DFT results

compound, symmetry, functional, refractive index for 589 nm light polarised at an angle of 25° to the a-axis, principal index of refraction at λ = 589 nm with vibration direction 36° from c, real part of the refractive index at 589 nm with the electric field 34° off the b axis
C10H4N2S2, No. 2, r2SCAN+rVV10 shifted to the HSE06 gap, 1.59, 2.06, 3.16